Crystal	Symmetry	System	Theory	Remark	Electron effective mass [m_e]
CI3F	Pnma	at 4.5 GPa	LDA	doubtful	1.28